compound, space group, system, functional, result
BiIn3Te4 (100), "I4/mmm, No. 139", 12.5 Å thick film, r²SCAN, mean distance to the nearest neighbour 3.042 Å; distance between the film's outermost nuclei 9.910 Å; shortest distance between two atoms 2.932 Å
Bi4MgRh2 (10-11), "R-3m, No. 166", 7.7 Å thick film, r²SCAN, surface energy 0.66 J/m²
MoSe4Te2W2, "Cm, No. 8", -, HSE06+D3, density 8.746 g/cm³; mean distance to the nearest neighbour 2.554 Å; lattice constant a 17.35 Å; lattice constant b 3.341 Å; lattice constant c 7.040 Å; β of the conventional cell 105.7 °
GaNbO4 (001), "P2/c, No. 13", 4.9 Å thick film, HISS+SOC, electron affinity 3.73 eV